Li4CaSb2 (R-3m) by HSE06 hybrid DFT -> calculated E_g^dir 2.191 eV
Ba5Bi2P (P-1) by HSE06 hybrid DFT -> density of states within about 0.4 eV of the Fermi energy 0.500 states/eV per atom